With rev-vdW-DF2//r²SCAN+rVV10, we obtain for F2 on clean Si(100)-p(2×2) with buckled dimers (coverage 0.85 per nm², reacted: split into 2 × F (on Si), 1 F-F bond opened) (remark: the same calculation in r2SCAN+rVV10 missed its lab check) an adsorption energy of the reacted state relative to the gas-phase molecule (negative if exothermic) of -9.18 eV. Calculations on Hf(OiPr)4 adsorbed on amorphous SiO2 with 2.1 OSiMe3 and 2.1 OH per nm² (coverage 0.69 per nm², reacted: split into HfSiC12H30O4 (with C3H9OSi from the surface, on O) and C3H7O (on Si), 1 Hf-O bond opened) with HSE06-D3//r²SCAN+rVV10 (remark: not checked against measurements; one small patch, and a learned potential made the glass; counts from the monomer, though the vapour can be largely dimers; the surface is metastable, as it has a lower form; other products may be lower) yield an adsorption energy of the reacted state relative to the gas-phase molecule (negative if exothermic) of -1.08 eV. With r²SCAN+rVV10, we obtain for TiCl4 precursor or reactant on an unpassivated monoclinic HfO2(001) surface (coverage 0.95 per nm², reacted: split into TiCl3 (on Hf and O) and Cl (on Hf), 1 Ti-Cl bond opened) (remark: not checked against measurements; the surface is metastable, as it has a lower form; other products may be lower) an adsorption energy of the reacted state relative to the gas-phase molecule (negative if exothermic) of -4.24 eV. With ωB97M-V//r²SCAN+rVV10, we obtain for SiH3Cl adsorbed on bare Ge(100), with buckled dimers (p(2×2)) (coverage 0.78 per nm², reacted: split into SiH3 (on Ge) and Cl (on Ge), 1 Si-Cl bond opened) (remark: the same calculation in r2SCAN+rVV10 missed its lab check; other products may be lower) an adsorption energy of the reacted state relative to the gas-phase molecule (negative if exothermic) of -1.58 eV. Calculations on CF3COOH/α-Al2O3(0001) (clean surface) (coverage 0.73 per nm², reacted: split into C2O2F3 (on Al) and H (on O), 1 O-H bond opened) with ωB97M-V//r²SCAN+rVV10 (remark: not checked against measurements; other products may be lower) yield an adsorption energy of the reacted state relative to the gas-phase molecule (negative if exothermic) of -2.53 eV. With rev-vdW-DF2, we obtain for SiH2I2 adsorbed on bare Ru(0001) (coverage 0.99 per nm², reacted: split into Si (on Ru), 2 × H (on Ru) and 2 × I (on Ru), 2 Si-H and 2 I-Si bonds opened) (remark: the same calculation in r2SCAN+rVV10 missed its lab check) an adsorption energy of the reacted state relative to the gas-phase molecule (negative if exothermic) of -5.82 eV. Calculations on SiH(NMe2)3 adsorbed on bare NiAl(110) (coverage 1.08 per nm², reacted: split into SiC6H18N3 (on Al and Ni) and H (on Ni), 1 Si-H bond opened) with vdW-DF2 (remark: the same calculation in r2SCAN+rVV10 missed its lab check; other products may be lower) yield an adsorption energy of the reacted state relative to the gas-phase molecule (negative if exothermic) of -0.60 eV. With ωB97M-V//r²SCAN+rVV10, we obtain for NF3 on H-terminated Si0.5Ge0.5(100)-(2×1), with one H per dimer atom (coverage 0.82 per nm², reacted: split into NF2 (on Ge) and F (on Si), 1 F-N bond opened) (remark: not checked against measurements; one random arrangement of the alloy; other products may be lower) an adsorption energy of the reacted state relative to the gas-phase molecule (negative if exothermic) of -3.04 eV. With ωB97M-V//r²SCAN+rVV10, we obtain for TiCl4 bound to hydroxylated monoclinic ZrO2(001), areal density of bridging OH 7.5/nm² (coverage 0.93 per nm², reacted: split into TiCl3 (on O and Zr) and Cl (on Zr), 1 Ti-Cl bond opened) (remark: not checked against measurements; other products may be lower) an adsorption energy of the reacted state relative to the gas-phase molecule (negative if exothermic) of -2.37 eV. With RPBE, we obtain for HCl(ads) on clean Ti(0001) (coverage 0.84 per nm², reacted: split into Cl (on Ti) and H (on Ti), 1 Cl-H bond opened) (remark: the same calculation in r2SCAN+rVV10 missed its lab check; the slab's magnetism is unchecked) an adsorption energy of the reacted state relative to the gas-phase molecule (negative if exothermic) of -3.40 eV. With rev-vdW-DF2//r²SCAN+rVV10, we obtain for β-phase Si3N4(0001) with 6.0 NH2 and 6.0 NH per square nanometre and ClF3 adsorbed on it (coverage 0.67 per nm², reacted: split into F2Cl (unbound) and F (on N), 1 Cl-F bond opened) (remark: not checked against measurements; other products may be lower) an adsorption energy of the reacted state relative to the gas-phase molecule (negative if exothermic) of -1.87 eV. Calculations on SiCl4 adsorbate on a clean GaN(10-10) substrate (coverage 1.01 per nm², reacted: split into SiCl3 (on Ga and N) and Cl (on Ga), 1 Si-Cl bond opened) with HSE06-D3//r²SCAN+rVV10 (remark: not checked against measurements; other products may be lower) yield an adsorption energy of the reacted state relative to the gas-phase molecule (negative if exothermic) of -3.32 eV. With HSE06-D3//r²SCAN+rVV10, we obtain for 1,3-dimethylimidazol-2-ylidene adsorbed on hydroxylated anatase TiO2(001), with 4.7 terminal OH per nm² (coverage 0.78 per nm², reacted: C5H9N2 (with H from the surface, unbound)) (remark: not checked against measurements; the real surface's reconstruction is left out; other products may be lower) an adsorption energy of the reacted state relative to the gas-phase molecule (negative if exothermic) of -2.28 eV. With ωB97M-V//r²SCAN+rVV10, we obtain for SiH3(NiPr2) adsorbed on hydroxylated wurtzite ZnO(10-10), with 3.0 terminal OH, 3.0 bridging OH and 3.0 H2O per nm² (coverage 0.75 per nm², reacted: SiC6H18N (with H from the surface, on O), 1 Si-H bond opened and 1 N-H bond formed) (remark: not checked against measurements; other products may be lower) an adsorption energy of the reacted state relative to the gas-phase molecule (negative if exothermic) of -0.99 eV. With RPBE-D3//r²SCAN+rVV10, we obtain for H2O adsorbed on bare AlN(10-10) (coverage 1.08 per nm², reacted: split into OH (on Al) and H (on N), 1 O-H bond opened) (remark: not checked against measurements) an adsorption energy of the reacted state relative to the gas-phase molecule (negative if exothermic) of -2.86 eV. With vdW-DF2, we obtain for HBr(ads) on clean Pt(111) (coverage 0.94 per nm², reacted: split into Br (on Pt) and H (on Pt), 1 Br-H bond opened) (remark: the same calculation in r2SCAN+rVV10 missed its lab check) an adsorption energy of the reacted state relative to the gas-phase molecule (negative if exothermic) of -1.18 eV.